Calculated properties

Formula	Symmetry	Functional	Mean atomic volume [A^3/atom]
monoclinic Cu4SeSO10	Cm, monoclinic	DFT (PBE)	13.0
tetragonal ordered Ba0.8Sr0.2	I4/m, tetragonal	DFT (PBE)	55.5
tetragonal yttrium indium nitride (YInN2)	P4/mmm, tetragonal	DFT (PBE)	14.0
Zn3HgS4	P-43m	PET-OMat-S (machine-learned potential)	21.7